When an O atom (neighbours Zn at 1.96 Å (which has 5 O), Zn at 2.05 Å (5 O), Zn at 2.05 Å (5 O), In at 2.11 Å (6 O)) in amorphous In-Ga-Zn oxide (In:Ga:Zn = 1:3:2) (defect-free, quenched sample 3, 1 eV broadening, energy scale calibrated to ZnO's measured peak) is calculated with r2SCAN with a full core hole (remark: such values missed their lab check; a learned potential made the glass), the O K-edge XANES onset energy at σ = 0.25 Mb is 531.94 eV, the E_centroid (O K-edge XAS, 528–548 eV) is 538.66 eV, the E_peak (O K-edge XAS, peak 1 of 3) is 534.0 eV, the O K-edge NEXAFS peak energy (2nd peak out of 3) is 537.8 eV and the energy position of peak 3 of 3 in the O K-edge absorption spectrum is 540.3 eV.

We ran r2SCAN with half a core hole on an O atom (neighbours Zn at 2.14 Å (which has 4 O), In at 2.28 Å (6 O), In at 2.30 Å (6 O), In at 2.33 Å (6 O), In at 2.42 Å (6 O)) in amorphous InGaZnO4 (cooled at 3 K/ps) (defect-free, quenched sample 4, 1 eV broadening, energy scale calibrated to ZnO's measured peak) (remark: such values missed their lab check; a learned potential made the glass) and found that its O K-edge XANES onset energy at σ = 0.25 Mb is 531.59 eV, its E_centroid (O K-edge XAS, 528–548 eV) is 537.80 eV, its E_peak (O K-edge XAS, peak 1 of 2) is 533.4 eV and its O K-edge NEXAFS peak energy (2nd peak out of 2) is 540.0 eV.

When an O atom (neighbours Ga at 1.90 Å (which has 4 O), Zn at 1.99 Å (4 O), Zn at 2.05 Å (5 O), Zn at 2.21 Å (4 O)) in non-crystalline In–Ga–Zn oxide with [In]:[Ga]:[Zn] = 1:3:6 (sample 3, generated by quenching, no defect introduced, smeared by 1 eV, energy axis anchored to the peak position measured for ZnO) is calculated with LAK with a full core hole on r2SCAN geometries (remark: such values missed their lab check; a learned potential made the glass), the O K-edge XANES onset energy at σ = 0.25 Mb is 532.10 eV, the E_centroid (O K-edge XAS, 528–548 eV) is 538.61 eV, the E_peak (O K-edge XAS, peak 1 of 3) is 534.4 eV, the O K-edge NEXAFS peak energy (2nd peak out of 3) is 539.0 eV and the energy position of peak 3 of 3 in the O K-edge absorption spectrum is 545.2 eV.

When an O atom (neighbours In at 2.08 Å (which has 5 O), In at 2.11 Å (6 O), In at 2.15 Å (5 O)) in amorphous In-Ga-Zn oxide (In:Ga:Zn = 4:2:3) (defect-free, quenched sample 2, 1 eV broadening, energy scale calibrated to ZnO's measured peak) is calculated with r2SCAN with a full core hole (remark: such values missed their lab check; a learned potential made the glass), the O K-edge XANES onset energy at σ = 0.25 Mb is 531.09 eV, the E_centroid (O K-edge XAS, 528–548 eV) is 538.44 eV, the E_peak (O K-edge XAS, peak 1 of 4) is 532.6 eV, the O K-edge NEXAFS peak energy (2nd peak out of 4) is 535.3 eV, the energy position of peak 3 of 4 in the O K-edge absorption spectrum is 539.4 eV and the location of the 4th of 4 maxima in the O K-edge absorption cross-section is 544.9 eV.

We ran r2SCAN with a full core hole on an O atom (neighbours Ga at 1.80 Å (which has 4 O), In at 2.15 Å (6 O), In at 2.19 Å (6 O)) in amorphous In-Ga-Zn oxide (In:Ga:Zn = 5:1:3) (defect-free, quenched sample 1, 1 eV broadening, energy scale calibrated to ZnO's measured peak) (remark: such values missed their lab check; a learned potential made the glass) and found that its O K-edge XANES onset energy at σ = 0.25 Mb is 532.12 eV, its E_centroid (O K-edge XAS, 528–548 eV) is 538.16 eV, its E_peak (O K-edge XAS, peak 1 of 2) is 534.0 eV and its O K-edge NEXAFS peak energy (2nd peak out of 2) is 537.3 eV.

We ran r2SCAN with a full core hole on an O atom (of a hydroxyl; neighbours Ga at 1.96 Å (which has 4 O), Ga at 2.15 Å (6 O), Ga at 2.25 Å (5 O); H at 0.979 Å; 0.98 Å from the defect) at interstitial H (charge +1; as a hydroxyl; nearest metals Ga at 2.5 Å, Ga at 2.7 Å, Ga at 2.8 Å, Ga at 2.8 Å and Ga at 2.8 Å) in amorphous Ga2O3 (broadened by 1 eV, energy scale aligned to the experimental peak of ZnO) (remark: such values missed their lab check; a learned potential made the glass) and found that its O K-edge XANES onset energy at σ = 0.25 Mb is 534.59 eV, its E_centroid (O K-edge XAS, 528–548 eV) is 539.53 eV, its E_peak (O K-edge XAS, peak 1 of 3) is 536.4 eV, its O K-edge NEXAFS peak energy (2nd peak out of 3) is 539.7 eV and its energy position of peak 3 of 3 in the O K-edge absorption spectrum is 545.7 eV.

When an O atom (neighbours Ga at 1.91 Å (which has 4 O), Zn at 1.97 Å (5 O), Zn at 2.05 Å (4 O), Zn at 2.10 Å (4 O)) in amorphous In-Ga-Zn oxide (In:Ga:Zn = 1:2:1) (defect-free, quenched sample 2, 1 eV broadening, energy scale calibrated to ZnO's measured peak) is calculated with r2SCAN with half a core hole (remark: such values missed their lab check; a learned potential made the glass), the O K-edge XANES onset energy at σ = 0.25 Mb is 532.59 eV, the E_centroid (O K-edge XAS, 528–548 eV) is 538.94 eV, the E_peak (O K-edge XAS, peak 1 of 3) is 534.8 eV, the O K-edge NEXAFS peak energy (2nd peak out of 3) is 538.3 eV and the energy position of peak 3 of 3 in the O K-edge absorption spectrum is 544.7 eV.

We ran r2SCAN with half a core hole on an O atom (neighbours Ga at 1.87 Å (which has 4 O), Zn at 2.01 Å (5 O), Zn at 2.02 Å (4 O), Zn at 2.09 Å (4 O)) in non-crystalline In–Ga–Zn oxide with [In]:[Ga]:[Zn] = 1:1:4 (sample 3, generated by quenching, no defect introduced, smeared by 1 eV, energy axis anchored to the peak position measured for ZnO) (remark: such values missed their lab check; a learned potential made the glass) and found that its O K-edge XANES onset energy at σ = 0.25 Mb is 532.44 eV, its E_centroid (O K-edge XAS, 528–548 eV) is 538.97 eV, its E_peak (O K-edge XAS, peak 1 of 3) is 534.6 eV, its O K-edge NEXAFS peak energy (2nd peak out of 3) is 539.2 eV and its energy position of peak 3 of 3 in the O K-edge absorption spectrum is 541.9 eV.

When an O atom (neighbours Zn at 1.88 Å (which has 4 O), Zn at 1.98 Å (4 O), Zn at 2.05 Å (4 O), In at 2.28 Å (6 O)) in amorphous In-Zn oxide (In:Zn = 1:3) (defect-free, quenched sample 3, 1 eV broadening, energy scale calibrated to ZnO's measured peak) is calculated with r2SCAN with half a core hole (remark: such values missed their lab check; a learned potential made the glass), the O K-edge XANES onset energy at σ = 0.25 Mb is 531.57 eV, the E_centroid (O K-edge XAS, 528–548 eV) is 538.80 eV, the E_peak (O K-edge XAS, peak 1 of 4) is 534.6 eV, the O K-edge NEXAFS peak energy (2nd peak out of 4) is 537.9 eV, the energy position of peak 3 of 4 in the O K-edge absorption spectrum is 543.8 eV and the location of the 4th of 4 maxima in the O K-edge absorption cross-section is 546.2 eV.

We ran LAK with a full core hole on r2SCAN geometries on an O atom (neighbours Ga at 1.83 Å (which has 4 O), In at 2.07 Å (5 O), In at 2.19 Å (6 O)) in non-crystalline In–Ga–Zn oxide with [In]:[Ga]:[Zn] = 5:1:6 (sample 2, generated by quenching, no defect introduced, smeared by 1 eV, energy axis anchored to the peak position measured for ZnO) (remark: such values missed their lab check; a learned potential made the glass) and found that its O K-edge XANES onset energy at σ = 0.25 Mb is 531.82 eV, its E_centroid (O K-edge XAS, 528–548 eV) is 538.29 eV, its E_peak (O K-edge XAS, peak 1 of 2) is 533.7 eV and its O K-edge NEXAFS peak energy (2nd peak out of 2) is 537.1 eV.

When an O atom (of a hydroxyl; neighbours In at 2.16 Å (which has 5 O), In at 2.33 Å (5 O), In at 2.34 Å (6 O); H at 0.967 Å; 0.97 Å from the defect) at interstitial H (charge +1; as a hydroxyl; nearest metals In at 2.7 Å, In at 2.7 Å, In at 2.7 Å, In at 2.8 Å and In at 2.9 Å) in amorphous In2O3 (1 eV broadening, energy scale calibrated to ZnO's measured peak) is calculated with r2SCAN with a full core hole (remark: such values missed their lab check; a learned potential made the glass), the O K-edge XANES onset energy at σ = 0.25 Mb is 533.17 eV, the E_centroid (O K-edge XAS, 528–548 eV) is 539.26 eV, the E_peak (O K-edge XAS, peak 1 of 2) is 535.5 eV and the O K-edge NEXAFS peak energy (2nd peak out of 2) is 538.9 eV.

We ran r2SCAN with a full core hole on the mean spectrum of 8 random O atoms in non-crystalline In–Ga–Zn oxide with [In]:[Ga]:[Zn] = 2:1:1 (sample 4, generated by quenching, no defect introduced, smeared by 1 eV, energy axis anchored to the peak position measured for ZnO) (remark: such values missed their lab check; a learned potential made the glass) and found that its O K-edge XANES onset energy at σ = 0.25 Mb is 531.65 eV, its E_centroid (O K-edge XAS, 528–548 eV) is 538.46 eV, its E_peak (O K-edge XAS, peak 1 of 2) is 533.3 eV and its O K-edge NEXAFS peak energy (2nd peak out of 2) is 537.7 eV.